First-principles data

| crystal | symmetry | case | theory | remark | result |
|---|---|---|---|---|---|
| Sr₃Sc₂Cr₂As₂O₅ | I4/mmm | at the lattice parameters of Ba₃Sc₂Cr₂As₂O₅ | r²SCAN | - | computed E_gap 0.00 eV |
| VFeAu₄ intermetallic | Cmmm | - | PBEsol+SOC | doubtful | net spin moment 0.00 μ_B/atom |
| NbWRu₂Rh₂ intermetallic | Imm2 | at the lattice parameters of NbWRu₂Co₂ | HSE | - | electronic DOS in a window of about ±0.2 eV centered on the Fermi energy 0.894 states/eV per atom |
| PdSn₃ intermetallic | Cmce | (100) biaxial strain, ε = +1% | GGA-PBEsol | - | computed E_gap 0.00 eV |
| titanium carbide Ti₄C₅ | I4/m | at the lattice parameters of Ti₄N₅ | optB88-vdW | - | electronic DOS in a window of about ±0.2 eV centered on the Fermi energy 0.360 states/eV per atom |
| LaZnAl₂Sn intermetallic | I4mm | - | DFT-LDA | - | electronic DOS in a window of about ±0.2 eV centered on the Fermi energy 0.541 states/eV per atom |
| manganese cobalt boride MnCo₂B₄ | Immm | 90° spin-spiral state | HSE | - | net spin moment 0.00 μ_B/atom |
| TiNi₆Bi intermetallic | P4/mmm | - | MACE-MPA-0 (machine-learned potential) | without LO-TO splitting | highest optical phonon frequency at Γ 270 cm^-1 |
| InAl₅As₄Sb₂ | P3m1 | - | SOGGA | - | min. optical phonon freq. at Γ (imag. as negative) 25.78 cm^-1 |
| titanium cobalt silicide Ti₃Co₂Si₃ | Cmcm | - | SCAN | - | electronic DOS in a window of about ±0.4 eV centered on the Fermi energy 0.734 states/eV per atom |
| SrCoCdGa₂ intermetallic | P4/mmm | - | GGA-PBEsol | - | optical reflectivity at a wavelength of 589 nm 53.89 %; refractive index at a wavelength of 589 nm 4.069; optical constant k at λ = 589 nm 3.098; refractive index at a wavelength of 193 nm 0.863; optical constant k at λ = 193 nm 1.959 |
| Au₃PSe₄ | Pmn2₁ | - | PBE0 | - | cell volume per atom 25.7 Å^3/atom |